| Compound | Symmetry | System | Theory | Result |
|---|---|---|---|---|
| Ag₂AuGaF₆ | C2/m | - | hybrid DFT (HSE06) | electronic permittivity 3.32; refractive index 1.82; birefringence 0.270; reflectance below the gap 0.085; electronic polarisability 14.6 Å³ per formula unit |
| ZnIn2Se3S | P1 | at 600 K | r²SCAN+rVV10 | cubic forces at classical thermal displacements percent of harmonic 28; four phonon percent of heat carrying phonons scattering 17; tunnelling percent of conductivity 4 |